Simulation summary

With HSE, we obtain for the (Ca_Ga–Mn_Ga) defect complex in gallium nitride (GaN) (charge +1, spin 1, about Cs symmetry, nucleus: Ga with 4 N at 1.92 to 2.02 Å, 3.17 Å from the atom with the most spin, mean of 2 alike) an e²qQ/h for ⁶⁹Ga of 23.2 MHz, an EFG asymmetry parameter η of 0.27, a net spin within the atom's Voronoi cell of 0.008 electrons, a site-projected net spin of s character (PAW sphere) of 0.003 electrons and a p contribution to the site's PAW-sphere spin magnetisation of 0.006 electrons.